Simulation summary

Within r²SCAN+rVV10, ordered Cs₀.₅Rb₀.₅TlCl₄ (space group I-4) is found to have an energy above hull of 35 meV/atom, a cohesive energy of 2.83 eV/atom, a density of 3.77 g/cm³ and a formation energy with spin-orbit coupling of -1.423 eV/atom. LaY2Ga6 (space group P6/mmm) was studied in r2SCAN meta-GGA, where its wavelength (dip in reflectance) equals 490 nm and its reflectance (dip in reflectance) equals 42 %. Within r²SCAN+rVV10, Rb₄OI₂ (space group I4/mmm) is found to have a quadrupole coupling size (I) of 42.9 MHz and a highest NQR line (I) of 12.9 MHz. Ag₂TcF₆ (space group P4₂/mnm) was studied in r2SCAN meta-GGA, where its other spins edge below the valence band top equals 0.32 eV and its other spins edge above the conduction band bottom equals 0.29 eV. Within r2SCAN meta-GGA, V2NiPt3 (space group Cmmm) is found to have an electrons per atom (filled shells, V 3d) of 3.8, a band centre from the Fermi level (filled shells, V 3d) of -2.22 eV, an electrons per atom (filled shells, Ni 3d) of 8.8, a band centre from the Fermi level (filled shells, Ni 3d) of -1.92 eV, an electrons per atom (filled shells, Pt 5d) of 8.9 and a band centre from the Fermi level (filled shells, Pt 5d) of -4.28 eV. Hf₆PdSn₂ (space group P-62m) was studied in r2SCAN meta-GGA, where its permittivity at 633 nm (ε1) equals -1.1 and its permittivity at 633 nm (ε2) equals 21. RaSeCl (space group Immm) was studied in r²SCAN+rVV10 shifted to the HSE06 gap, where its refractive index at long wavelengths equals 1.94, its electronic permittivity equals 3.76, its refractive index at 589 nm equals 2.00, its birefringence at long wavelengths equals 0.198, its birefringence at 589 nm equals 0.243 and its onset of direct absorption at 1 per μm equals 4.41 eV. BaSrPdAl (space group R3m) was studied in r²SCAN+rVV10, where its shear modulus equals 5.7 GPa, its Young's modulus equals 15.5 GPa, its Poisson ratio equals 0.37, its density equals 4.14 g/cm³, its hydrostatic bulk modulus equals 18.9 GPa and its universal anisotropy index equals 1.7. TiPt₃Al₂ (space group Pmmm) was studied in r2SCAN meta-GGA, where its log moment slope with log volume equals 6.18 and its hydrostatic bulk modulus equals 202 GPa. K₂Ca(SO₄)₂ (space group R-3m) was studied in r2SCAN meta-GGA, where its hole mass (in the ab plane) equals 5.0 m_e and its hole mass (along c) equals 43 m_e. Within r2SCAN meta-GGA, La₂CuPuS₅ (space group Cmc2₁) is found to have a mean Bader basin volume (La) of 20.7 Å³, a mean Bader basin volume (Cu) of 12.9 Å³, a mean Bader basin volume (Pu) of 20.0 Å³ and a mean Bader basin volume (S) of 25.7 Å³. Within r²SCAN+U, YCu₃Rh₄O₁₂ (space group Im-3) is found to have a unscreened plasma energy of free electrons of 1.51 eV, a sunlight absorbed by an opaque piece of 68 %, a daylight through a 10 nm film of 37 % and a mean interband ε2 from 800 to 2500 nm of 5.5. La₄Mg₅ (space group I4/mmm) was studied in r2SCAN meta-GGA, where its electrons per atom (filled shells, La 5d) equals 2.7, its band centre from the Fermi level (filled shells, La 5d) equals -1.12 eV, its electrons per atom (filled shells, La 4f) equals 0.1 and its band centre from the Fermi level (filled shells, La 4f) equals -0.65 eV. CeSi₅ (space group Immm) was studied in r2SCAN meta-GGA, where its absorption of a small sphere in water (400 to 700 nm) equals 10 μm²/μm³ and its absorption of a small sphere in water (700 to 1350 nm) equals 3.2 μm²/μm³. Within r2SCAN meta-GGA, NbVCo (space group Amm2) is found to have a log moment slope with log volume of 2.74 and a hydrostatic bulk modulus of 194 GPa. ScTiSbO6 (space group P-31c) was studied in r2SCAN meta-GGA, where its energy above hull equals 58 meV/atom, its cohesive energy equals 5.90 eV/atom, its density equals 5.02 g/cm³ and its formation energy with spin-orbit coupling equals -2.750 eV/atom.